H-terminated diamond (110) with a Mo overlayer / r2SCAN with HSE06 band edges (remark: this method failed its lab check) / n-type Schottky barrier height: 4.90 eV / p-type Schottky barrier height: 0.39 eV
Ti0.8Sc0.2O1.9 on top of InAs / r2SCAN with hybrid band edges (remark: a learned potential made the glass; this method failed its lab check) / conduction band offset (CBO, Ti0.8Sc0.2O1.9 relative to InAs): 2.13 eV / valence band offset (VBO, hole barrier): 2.405 eV
H as an interstitial at the interface of Ti5Si3(10-11) on Si(001), 1.69×10¹⁴ per cm² / r²SCAN (remark: an idealized interface; this method failed its lab check) / barrier height for electrons (ΦB,n): 0.10 eV / φB,p: 0.68 eV
Sb (0001) in contact with VN (001) / r2SCAN+rVV10 / interfacial cleavage energy: 0.67 J/m² / effective work of adhesion min(W_sep, 2γ_metal): 0.60 J/m² / equilibrium wetting angle θeq: 0 deg / interface spacing: 2.68 Å
BeSiO3 on top of 4H-SiC / r2SCAN with hybrid band edges (remark: a learned potential made the glass) / valence band offset (VBO, hole barrier): 3.374 eV
Si (110) with a Pd5B2 overlayer / r2SCAN with HSE06 band edges (remark: this method failed its lab check) / n-type Schottky barrier height: 0.61 eV / p-type Schottky barrier height: 0.51 eV
CdSiAs2 (101) on CdSnP2 (101) / HSE (remark: not checked against measurements) / hole barrier from CdSiAs2 into CdSnP2: 0.20 eV / electron barrier from CdSnP2 into CdSiAs2: 0.46 eV
Ge (111) with an Ag3In overlayer / r²SCAN / specific interfacial energy: 0.59 J/m²